crystal & system & method & remark & mean energy of the second-lowest majority-spin Mo d level in the conduction band (above the valence band edge) [eV] & bottom of the second-lowest majority-spin Mo d level in the conduction band (above the valence band edge) [eV] & top of the second-lowest majority-spin Mo d level in the conduction band (above the valence band edge) [eV] & filling of the second-lowest majority-spin Mo d level in the conduction band [%] & share on Mo of the second-lowest majority-spin Mo d level in the conduction band [%] \\
\hline
ZnO:Mo (P6₃mc) with [Mo] = 8.8×10²⁰ cm⁻³ (2.08% of Zn sites) & neutral dopants in a periodic supercell, undoped r2SCAN lattice parameters, without SOC & TASK on r2SCAN geometries & not checked against measurements & 3.77 & 3.61 & 4.00 & 0.0 & 50 \\